Computed values

Formula, Symmetry, System, Method, Remark, Substitution energy [eV]
VCo6Ge, P4/mmm, "Si substituting for Ge, 1 in 4", r²SCAN, doubtful, -0.71